Calculated properties

- orthorhombic Cu₄Ca₃Si₄ (Immm, no. 71), (001) surface plane: DFT (r2SCAN) surface energy 1.20 J/m²
- Pd5Te2 (C2/m), (11-1) surface: r²SCAN+rVV10 (remark: perhaps lowered by a distortion) surface energy 1.00 J/m²